First-principles data

layer of NH adsorbed on the silicon-terminated (101̄1) face of hexagonal-phase MoSi₂, A = 1.07 nm² by optB88-vdW//rev-vdW-DF2 (remark: not checked against measurements; the surface itself rearranges; lies above a mixture of thinner and denser layers in rev-vdW-DF2; may be far too high, as forms that rebuild the surface were set aside) -> mean formation energy per adsorbate (16.9 per nm², against NH3(g) and H2(g)) -0.33 eV
an adlayer of NiCp on Ni/Si-terminated NiSi(111), 1.54 nm² cell by r2SCAN+rVV10//rev-vdW-DF2 (remark: not checked against measurements) -> mean formation energy per adsorbate (0.6 per nm², against Ni(s), CH4(g) and H2(g)) 4.59 eV, mean formation energy per adsorbate (1.3 per nm², against Ni(s), CH4(g) and H2(g)) 4.63 eV, mean formation energy per adsorbate (1.9 per nm², against Ni(s), CH4(g) and H2(g)) 4.66 eV, mean formation energy per adsorbate (2.6 per nm², against Ni(s), CH4(g) and H2(g)) 4.69 eV, mean formation energy per adsorbate (3.2 per nm², against Ni(s), CH4(g) and H2(g)) 4.99 eV, mean formation energy per adsorbate (3.9 per nm², against Ni(s), CH4(g) and H2(g)) 5.24 eV
an adlayer of atomic P on Si-terminated Mo5Si3(110), 1.01 nm² cell by RPBE//rev-vdW-DF2 (remark: not checked against measurements; lies above a mixture of thinner and denser layers in rev-vdW-DF2) -> mean formation energy per adsorbate (9.9 per nm², against PH3(g) and H2(g)) -0.30 eV
Cl adatom overlayer on Rh(111), A = 1.01 nm² by optB88-vdW//rev-vdW-DF2 (remark: a forced packing, past saturation) -> mean formation energy per adsorbate (12.9 per nm², against Cl2(g)) -1.06 eV
overlayer of SiH on Si-terminated NbSi₂(101̄2), A = 1.53 nm² by r2SCAN+rVV10//rev-vdW-DF2 (remark: not checked against measurements; the surface itself rearranges; at best metastable in rev-vdW-DF2) -> mean formation energy per adsorbate (15.0 per nm², against SiH4(g) and H2(g)) -0.05 eV
atomic Cl adlayer on Hf/N-terminated HfN(100), A = 1.03 nm² by rev-vdW-DF2 (remark: not checked against measurements; the surface itself rearranges; at best metastable in rev-vdW-DF2; a forced packing, past saturation; the program warned about an electronic state) -> mean formation energy per adsorbate (12.7 per nm², against Cl2(g)) -2.02 eV
adsorbed C atoms on γ-TiAl(110) with Al termination, A = 1.37 nm² by RPBE//rev-vdW-DF2 (remark: not checked against measurements) -> mean formation energy per adsorbate (0.7 per nm², against CH4(g) and H2(g)) 1.64 eV
SiCl-covered Mo(321), A = 1.11 nm² by r2SCAN+rVV10//rev-vdW-DF2 (remark: at best metastable in rev-vdW-DF2) -> mean formation energy per adsorbate (0.9 per nm², against SiH4(g), HCl(g) and H2(g)) -2.99 eV, mean formation energy per adsorbate (2.7 per nm², against SiH4(g), HCl(g) and H2(g)) -2.97 eV, mean formation energy per adsorbate (3.6 per nm², against SiH4(g), HCl(g) and H2(g)) -2.90 eV, mean formation energy per adsorbate (5.4 per nm², against SiH4(g), HCl(g) and H2(g)) -2.83 eV, mean formation energy per adsorbate (10.8 per nm², against SiH4(g), HCl(g) and H2(g)) -2.08 eV
adlayer of iPr-amd on Al-terminated θ-CuAl2(001), 1.83 nm² cell, iPr-amd: N,N'-diisopropylacetamidinate by rev-vdW-DF2 (remark: not checked against measurements) -> mean formation energy per adsorbate (0.5 per nm², against CH4(g), NH3(g) and H2(g)) 4.77 eV, mean formation energy per adsorbate (1.1 per nm², against CH4(g), NH3(g) and H2(g)) 4.74 eV, mean formation energy per adsorbate (1.6 per nm², against CH4(g), NH3(g) and H2(g)) 4.83 eV, mean formation energy per adsorbate (2.2 per nm², against CH4(g), NH3(g) and H2(g)) 5.48 eV
NH₂-covered Ru(101̄5), A = 1.35 nm² by RPBE//rev-vdW-DF2 -> mean formation energy per adsorbate (0.7 per nm², against NH3(g) and H2(g)) -0.83 eV, mean formation energy per adsorbate (3.0 per nm², against NH3(g) and H2(g)) -0.77 eV, mean formation energy per adsorbate (5.9 per nm², against NH3(g) and H2(g)) -0.45 eV, mean formation energy per adsorbate (8.9 per nm², against NH3(g) and H2(g)) -0.18 eV, mean formation energy per adsorbate (10.3 per nm², against NH3(g) and H2(g)) -0.02 eV, mean formation energy per adsorbate (11.8 per nm², against NH3(g) and H2(g)) 0.15 eV
an adlayer of CH on N/Ti-terminated TiN(100), 1.07 nm² cell by optB88-vdW//rev-vdW-DF2 (remark: not checked against measurements) -> mean formation energy per adsorbate (0.9 per nm², against CH4(g) and H2(g)) 2.41 eV, mean formation energy per adsorbate (3.7 per nm², against CH4(g) and H2(g)) 2.39 eV, mean formation energy per adsorbate (5.6 per nm², against CH4(g) and H2(g)) 2.39 eV, mean formation energy per adsorbate (7.5 per nm², against CH4(g) and H2(g)) 2.40 eV, mean formation energy per adsorbate (9.3 per nm², against CH4(g) and H2(g)) 2.45 eV, mean formation energy per adsorbate (11.2 per nm², against CH4(g) and H2(g)) 2.48 eV
an adlayer of atomic Cl on Co/Si-terminated CoSi2(110), 1.21 nm² cell by r2SCAN+rVV10//rev-vdW-DF2 (remark: not checked against measurements) -> mean formation energy per adsorbate (0.8 per nm², against Cl2(g)) -2.21 eV, mean formation energy per adsorbate (3.3 per nm², against Cl2(g)) -2.23 eV, mean formation energy per adsorbate (4.9 per nm², against Cl2(g)) -2.25 eV, mean formation energy per adsorbate (6.6 per nm², against Cl2(g)) -2.24 eV, mean formation energy per adsorbate (8.2 per nm², against Cl2(g)) -2.20 eV, mean formation energy per adsorbate (9.9 per nm², against Cl2(g)) -2.17 eV
an adlayer of (CH3)3CN on Si-terminated TaSi2(10-12), 1.53 nm² cell by optB88-vdW//rev-vdW-DF2 (remark: not checked against measurements) -> mean formation energy per adsorbate (0.7 per nm², against CH4(g), NH3(g) and H2(g)) 1.44 eV, mean formation energy per adsorbate (1.3 per nm², against CH4(g), NH3(g) and H2(g)) 1.46 eV, mean formation energy per adsorbate (2.0 per nm², against CH4(g), NH3(g) and H2(g)) 1.51 eV, mean formation energy per adsorbate (2.6 per nm², against CH4(g), NH3(g) and H2(g)) 1.57 eV, mean formation energy per adsorbate (3.3 per nm², against CH4(g), NH3(g) and H2(g)) 1.79 eV, mean formation energy per adsorbate (3.9 per nm², against CH4(g), NH3(g) and H2(g)) 2.05 eV
an adlayer of CN on Ir(111), 1.03 nm² cell by RPBE//rev-vdW-DF2 -> mean formation energy per adsorbate (1.0 per nm², against CH4(g), NH3(g) and H2(g)) 2.95 eV, mean formation energy per adsorbate (1.9 per nm², against CH4(g), NH3(g) and H2(g)) 2.96 eV, mean formation energy per adsorbate (3.9 per nm², against CH4(g), NH3(g) and H2(g)) 3.02 eV, mean formation energy per adsorbate (5.8 per nm², against CH4(g), NH3(g) and H2(g)) 3.10 eV, mean formation energy per adsorbate (6.8 per nm², against CH4(g), NH3(g) and H2(g)) 3.15 eV, mean formation energy per adsorbate (7.8 per nm², against CH4(g), NH3(g) and H2(g)) 3.24 eV
CH₂CHCH₂ overlayer on δ-Ni₂Si(100) with Ni termination (Miller indices for b < a < c), A = 1.05 nm² by optB88-vdW//rev-vdW-DF2 (remark: not checked against measurements; a forced packing, past saturation) -> mean formation energy per adsorbate (7.6 per nm², against CH4(g) and H2(g)) 3.27 eV
SiH adlayer on the Co/Si-terminated CoSi(100) surface, A = 1.17 nm² by optB88-vdW//rev-vdW-DF2 (remark: not checked against measurements; at best metastable in rev-vdW-DF2) -> mean formation energy per adsorbate (11.1 per nm², against SiH4(g) and H2(g)) -0.43 eV
NH adsorbate layer on the mixed Mo–N termination of β-Mo₂N(001), A = 1.08 nm² by optB88-vdW//rev-vdW-DF2 (remark: not checked against measurements) -> mean formation energy per adsorbate (0.9 per nm², against NH3(g) and H2(g)) -0.90 eV, mean formation energy per adsorbate (3.7 per nm², against NH3(g) and H2(g)) -0.68 eV, mean formation energy per adsorbate (5.6 per nm², against NH3(g) and H2(g)) -0.41 eV, mean formation energy per adsorbate (6.5 per nm², against NH3(g) and H2(g)) -0.33 eV, mean formation energy per adsorbate (16.7 per nm², against NH3(g) and H2(g)) 0.43 eV
I(ads) layer on Si/Ti-terminated TiSi₂(131) (C54 structure with a < b < c), A = 1.11 nm² by rev-vdW-DF2 (remark: not checked against measurements) -> mean formation energy per adsorbate (0.9 per nm², against I2(g)) -2.08 eV, mean formation energy per adsorbate (1.8 per nm², against I2(g)) -2.07 eV, mean formation energy per adsorbate (2.7 per nm², against I2(g)) -2.07 eV, mean formation energy per adsorbate (3.6 per nm², against I2(g)) -2.01 eV, mean formation energy per adsorbate (4.5 per nm², against I2(g)) -1.98 eV, mean formation energy per adsorbate (5.4 per nm², against I2(g)) -1.96 eV
OH-covered Si-terminated PtSi(011) (cell axes b < a < c), A = 1.58 nm² by RPBE//rev-vdW-DF2 (remark: not checked against measurements; the surface itself rearranges; lies above a mixture of thinner and denser layers in rev-vdW-DF2) -> mean formation energy per adsorbate (7.6 per nm², against H2O(g) and H2(g)) -0.81 eV, mean formation energy per adsorbate (10.1 per nm², against H2O(g) and H2(g)) -0.60 eV
Si-terminated (210) surface of HfSi (indexed with b < c < a) with a layer of adsorbed Br atoms, A = 1.07 nm² by RPBE//rev-vdW-DF2 (remark: not checked against measurements; at best metastable in rev-vdW-DF2; may be far too high, as forms that rebuild the surface were set aside) -> mean formation energy per adsorbate (11.2 per nm², against Br2(g)) -0.65 eV
overlayer of CN on Al-terminated Al₃Ta(110), A = 1.4 nm² by optB88-vdW//rev-vdW-DF2 (remark: not checked against measurements; the surface itself rearranges; at best metastable in rev-vdW-DF2; lies above a mixture of thinner and denser layers in rev-vdW-DF2; may be far too high, as forms that rebuild the surface were set aside) -> mean formation energy per adsorbate (8.6 per nm², against CH4(g), NH3(g) and H2(g)) 2.31 eV
an adlayer of N(CH3)2 on Al-terminated Al3Ti(110), 1.4 nm² cell by rev-vdW-DF2 (remark: not checked against measurements) -> mean formation energy per adsorbate (5.7 per nm², against CH4(g), NH3(g) and H2(g)) 1.37 eV, mean formation energy per adsorbate (6.4 per nm², against CH4(g), NH3(g) and H2(g)) 1.64 eV
CH₃O adlayer on Si-terminated MnP-type RhSi(011) (b < a < c), A = 1.58 nm² by r2SCAN+rVV10//rev-vdW-DF2 (remark: not checked against measurements) -> mean formation energy per adsorbate (0.6 per nm², against CH4(g), H2O(g) and H2(g)) -0.20 eV, mean formation energy per adsorbate (2.5 per nm², against CH4(g), H2O(g) and H2(g)) -0.18 eV, mean formation energy per adsorbate (5.1 per nm², against CH4(g), H2O(g) and H2(g)) -0.16 eV
CH-covered Cu(111), A = 0.9 nm² by r2SCAN+rVV10//rev-vdW-DF2 -> mean formation energy per adsorbate (1.1 per nm², against CH4(g) and H2(g)) 2.43 eV, mean formation energy per adsorbate (4.4 per nm², against CH4(g) and H2(g)) 2.35 eV
an adlayer of OH on Al/Rh-terminated RhAl(110), 1.01 nm² cell by r2SCAN+rVV10//rev-vdW-DF2 (remark: not checked against measurements) -> mean formation energy per adsorbate (1.0 per nm², against H2O(g) and H2(g)) -0.76 eV, mean formation energy per adsorbate (4.0 per nm², against H2O(g) and H2(g)) -0.86 eV
adlayer of CoCp on Co(0001), A = 0.85 nm² by r2SCAN+rVV10//rev-vdW-DF2 (remark: not checked against measurements; lies above a mixture of thinner and denser layers in rev-vdW-DF2; its magnetic state may differ from rev-vdW-DF2's) -> mean formation energy per adsorbate (2.4 per nm², against Co(s), CH4(g) and H2(g)) 5.88 eV